Formula & Theory & Remark & Interfacial work of separation [J/m^2] \\
\hline
tetragonal NbP(103) on monoclinic La2Si2O7(100) & r2SCAN+rVV10 & this method failed a lab check: work of separation & 0.49 \\